Simulation summary

Formula  Symmetry  System  Theory  Remark  Result
ordered MgSn$_{0.5}$Ge$_{0.5}$O$_3$  Amm2, No. 38  2/2 SL  G0W0+BSE  -  reflectance at 589 nm 10.14 %; index of refraction n for 589 nm light 1.934
PtPdZrSiGe  C222, No. 21  1/1 SL  DFT-PBEsol  -  reflectance at 589 nm 51.09 %; index of refraction n for 589 nm light 2.972; k (589 nm) 2.921; index of refraction n for 193 nm light 1.866; k (193 nm) 2.018
TiSeS  Imma  1 + 1 superlattice  DFT-r2SCAN  -  reflectance at 589 nm 36.46 %; index of refraction n for 589 nm light 2.514; k (589 nm) 1.865; index of refraction n for 193 nm light 0.943; k (193 nm) 1.524
RhMn$_3$Ti$_2$Zr$_2$  P4/mmm, No. 123  4/4 SL  DFT-PBEsol  doubtful: it relaxed to a cell whose proportions differ from the given one's by over 8%  reflectance at 589 nm 59.73 %; index of refraction n for 589 nm light 4.151; k (589 nm) 3.833; index of refraction n for 193 nm light 0.912; k (193 nm) 2.637
NiMnSeS  Pmm2, No. 25  1/1 SL  DFT (LDA)  -  reflectance at 589 nm 41.50 %; index of refraction n for 589 nm light 2.615; k (589 nm) 2.193; index of refraction n for 193 nm light 1.599; k (193 nm) 1.444
RuFeSi$_4$  P4/mmm, No. 123  1/1 SL  WC  -  reflectance at 589 nm 43.42 %; index of refraction n for 589 nm light 3.930; k (589 nm) 1.865; index of refraction n for 193 nm light 2.417; k (193 nm) 3.030
TaNb2WGa2  P4mm  1 + 1 superlattice  DFT-PBEsol  -  reflectance at 589 nm 51.26 %; index of refraction n for 589 nm light 3.803; index of refraction n for 193 nm light 1.710; k (193 nm) 2.791
AuHfGeSi  P4/nmm, No. 129  -  DFT-PBEsol  -  reflectance at 589 nm 60.61 %; index of refraction n for 589 nm light 3.607; k (589 nm) 3.925; index of refraction n for 193 nm light 1.510; k (193 nm) 2.477
Ag$_3$Pt  Pm$\bar{3}$m, No. 221  -  DFT (LDA)  -  reflectance at 589 nm 60.23 %; index of refraction n for 589 nm light 1.849; k (589 nm) 3.237; index of refraction n for 193 nm light 1.100; k (193 nm) 1.405
Bi$_2$InCu$_2$Ag  P$\bar{4}$m2, No. 115  -  DFT-PBEsol  -  reflectance at 589 nm 71.86 %; index of refraction n for 589 nm light 1.935; k (589 nm) 4.346; index of refraction n for 193 nm light 0.830; k (193 nm) 1.894
PtMnSe$_2$S$_2$  Cm, No. 8  1/1 SL  rev-vdW-DF2  -  reflectance at 589 nm 50.62 %; index of refraction n for 589 nm light 3.706; k (589 nm) 2.805; index of refraction n for 193 nm light 1.542; k (193 nm) 1.356
Sn$_2$Pd$_5$Ag$_5$  Pmma, No. 51  2/2 SL  DFT-PBEsol  -  reflectance at 589 nm 61.70 %; index of refraction n for 589 nm light 2.095; k (589 nm) 3.507; index of refraction n for 193 nm light 1.263; k (193 nm) 1.609
CdHgSn2Se2  Pmma  2 + 2 superlattice  DFT-r2SCAN  -  reflectance at 589 nm 51.91 %; k (589 nm) 2.933; index of refraction n for 193 nm light 0.755; k (193 nm) 1.569
IrNiGe$_2$  P2$_1$/c, No. 14  2/2 SL  DFT-r2SCAN  -  reflectance at 589 nm 50.17 %; index of refraction n for 589 nm light 3.834; k (589 nm) 2.722; index of refraction n for 193 nm light 1.844; k (193 nm) 2.548
Pd4Si  Cmmm  -  LAK  -  reflectance at 589 nm 51.93 %; index of refraction n for 589 nm light 2.622; k (589 nm) 2.950; index of refraction n for 193 nm light 1.200; k (193 nm) 1.579
Ni$_3$Fe$_3$C$_2$  P312, No. 149  2/2 SL  DFT-PBEsol  -  reflectance at 589 nm 54.33 %; index of refraction n for 589 nm light 2.806; k (589 nm) 3.177; index of refraction n for 193 nm light 1.409; k (193 nm) 2.055
ordered SrSi$_{0.5}$Ge$_{0.5}$O$_3$  P4/mmm, No. 123  1/1 SL  DFT-HSE06  -  reflectance at 589 nm 9.963 %; index of refraction n for 589 nm light 1.922; k (589 nm) 0.000; index of refraction n for 193 nm light 2.039; k (193 nm) 0.184
Zr2HfGeO8  P-1  2 + 2 superlattice  HSE06+BSE  -  reflectance at 589 nm 14.67 %; index of refraction n for 589 nm light 2.241
SnAu$_3$  Imm2, No. 44  -  v2-sregTM  -  reflectance at 589 nm 74.09 %; index of refraction n for 589 nm light 1.896; k (589 nm) 4.571; index of refraction n for 193 nm light 1.283; k (193 nm) 1.729
Al$_2$Ni$_4$Ir$_2$C  P4/mmm, No. 123  -  DFT-r2SCAN  -  reflectance at 589 nm 57.82 %; index of refraction n for 589 nm light 2.757; k (589 nm) 3.468; index of refraction n for 193 nm light 2.041; k (193 nm) 1.732
PbW$_3$  Pm$\bar{3}$n, No. 223  -  DFT-PBEsol  -  reflectance at 589 nm 53.66 %; index of refraction n for 589 nm light 4.303; index of refraction n for 193 nm light 2.097; k (193 nm) 2.250
RuSi2  P4/mmm  -  DFT-r2SCAN  -  reflectance at 589 nm 34.47 %; index of refraction n for 589 nm light 3.420; k (589 nm) 1.157; index of refraction n for 193 nm light 2.751; k (193 nm) 2.638
CuCo$_4$Ta  F$\bar{4}$3m, No. 216  -  DFT-PBEsol  -  reflectance at 589 nm 59.62 %; index of refraction n for 589 nm light 3.048; index of refraction n for 193 nm light 1.044
Ti$_4$Cd$_2$SiC  P2/m, No. 10  1/1 SL  TASK  -  reflectance at 589 nm 52.07 %; index of refraction n for 589 nm light 3.005; k (589 nm) 3.006; index of refraction n for 193 nm light 1.340; k (193 nm) 2.259